First-principles data

Task: estimate the r2SCAN result for Ir2TaSc in Pm.
Answer: mean distance from the Sc site to its 9 nearest neighbours 2.795 Å